| Compound | Case | Method | Closest Co(ads)–Al(surf) contact [Å] | Nearest-neighbor distance from adsorbate Co to surface Co [Å] | Closest N(ads)–Co(surf) contact [Å] | Closest C(ads)–Co(surf) contact [Å] | Length of the longest C-C bond within the adsorbed species [Å] | Internal Co-N bond length of the adsorbate [Å] |
|---|---|---|---|---|---|---|---|---|
| Co(iPr-dad) adsorbed on Al/Co-terminated CoAl(110) | iPr-dad: 1,4-diisopropyl-1,4-diazabutadiene | rev-vdW-DF2 | 2.30 | 2.42 | 1.94 | 2.09 | 1.53 | 1.90 |